DFT results

Task: estimate the HISS + one-dimensional multiphonon theory with HSE06 coupling result for C on O's site next to Si on Hf's site in monoclinic HfO2 (P21/c) (on the O site with 4 Hf neighbours at a mean 2.20 Å, net spin 1 μB at charge -1 and 0 μB at charge -2) (remark: one charge is never the lowest (negative U); such values missed their lab check badly, and real capture can be far faster).
Answer: σn (direct multiphonon, 300 K, q = -1) 6.9e-21 cm²

Task: estimate the DD-r2SCAN + one-dimensional multiphonon theory with HSE06 coupling result for an O self-interstitial in ordered Hf0.5Zr0.5O2 (Pc, monoclinic) (spin-polarized, total moment 0 μB at charge state 0 and 1 μB at charge state -1) (remark: a lower electronic state was found; one charge is never the lowest (negative U); from an extrapolated curve; such values missed their lab check badly, and real capture can be far faster).
Answer: σn (direct multiphonon, 300 K, q = 0) 7.2e-17 cm²

Task: estimate the HISS + one-dimensional multiphonon theory with HSE06 coupling result for Be on Si's site in 3C-SiC (F-43m) (net spin 1 μB at charge -1 and 0 μB at charge -2) (remark: such values missed their lab check badly, and real capture can be far faster).
Answer: σn (direct multiphonon, 300 K, q = -1) 1.5e-18 cm²

Task: estimate the DD-r2SCAN + one-dimensional multiphonon theory with HSE06 coupling result for Co on Ga's site in β-Ga2O3 (C2/m) (on the Ga site with 6 O neighbours at a mean 2.00 Å, net spin 2 μB at charge 0 and 3 μB at charge -1, in a metastable form at charge 0) (remark: a lower electronic state was found; other routes probably dominate; depends on where the coupling is taken; such values missed their lab check badly, and real capture can be far faster).
Answer: σn (direct multiphonon, 300 K, q = 0) 8.1e-23 cm²

Q: What does r2SCAN + one-dimensional multiphonon theory with HSE06 coupling give for Hf on In's site next to a vacancy of Ga in InGaZnO4 (P2/m) (with its cations ordered, on the In site with 6 O neighbours at a mean 2.19 Å, net spin 0 μB at charge +2 and 1 μB at charge +1, in a metastable form at charge +2 and +1) (remark: the same atoms are lower as another defect; the spin is unsure; may be a broken-symmetry spin state; such values missed their lab check badly, and real capture can be far faster)?
A: The hole-capture cross section of the +1 charge state at 300 K, direct multiphonon process is 8.7e-20 cm².

Task: estimate the r2SCAN + one-dimensional multiphonon theory with HSE06 coupling result for interstitial Ru in zinc-blende GaAs (F-43m) (net spin 1 μB at charge +1 and 2 μB at charge 0) (remark: the carrier changes its orbital on the way; other routes probably dominate; such values missed their lab check badly, and real capture can be far faster).
Answer: σn (direct multiphonon, 300 K, q = +1) 3.8e-22 cm²

Q: What does DD-r2SCAN + one-dimensional multiphonon theory with HSE06 coupling give for Zn on Ga's site next to a vacancy of N in wurtzite GaN (P63mc) (net spin 1 μB at charge +1 and 0 μB at charge 0) (remark: one charge is never the lowest (negative U); other routes probably dominate; such values missed their lab check badly, and real capture can be far faster)?
A: The σn (direct multiphonon, 300 K, q = +1) is 4.2e-20 cm².

Task: estimate the DD-r2SCAN + one-dimensional multiphonon theory with HSE06 coupling result for N at a substitutional site neighboring interstitial O in Si (spin-polarized, total moment 1 μB at charge state 0 and 0 μB at charge state -1) (remark: such values missed their lab check badly, and real capture can be far faster).
Answer: σn (direct multiphonon, 300 K, q = 0) 3.8e-14 cm²

Q: What does r2SCAN + one-dimensional multiphonon theory with HSE06 coupling give for a Na substitutional on Al in alpha-Al2O3 (spin-polarized, total moment 1 μB at charge state -1 and 0 μB at charge state -2) (remark: less sure for a partly filled level; from an extrapolated curve; near or past the s-wave limit, so it only shows fast capture; such values missed their lab check badly, and real capture can be far faster)?
A: The hole-capture cross section of the -2 charge state at 300 K, direct multiphonon process is 6.3e-14 cm².

Task: estimate the HSE06 + one-dimensional multiphonon theory result for Ag on Ti's site in tetragonal SrTiO3 (I4/mcm) (net spin 1 μB at charge 0 and 2 μB at charge -1) (remark: one charge is never the lowest (negative U); the carrier changes its orbital on the way; depends on the cell's size; may include a distortion of the host itself; from an extrapolated curve; other routes probably dominate; such values missed their lab check badly, and real capture can be far faster).
Answer: hole-capture cross section of the -1 charge state at 300 K, direct multiphonon process 1.5e-15 cm², hole-capture cross section of the -1 charge state at 150 K, direct multiphonon process 2.6e-15 cm², hole-capture cross section of the -1 charge state at 450 K, direct multiphonon process 1e-15 cm², hole trapping coefficient at 300 K via direct multiphonon emission, trap charge state -1 prior to capture 9.8e-09 cm³/s and activation energy of the hole capture cross section near 300 K for charge state -1 -0.02 eV

Task: estimate the HISS + one-dimensional multiphonon theory with HSE06 coupling result for a F substitutional on O neighboring interstitial H in alpha-quartz SiO2 (spin-polarized, total moment 1 μB at charge state -1 and 0 μB at charge state -2) (remark: it has rearranged away from the named sites; one charge is never the lowest (negative U); the pair isn't bound at some charges; one vibration describes it poorly; the repulsion is overstated; such values missed their lab check badly, and real capture can be far faster).
Answer: σn (direct multiphonon, 300 K, q = -1) 9e-19 cm²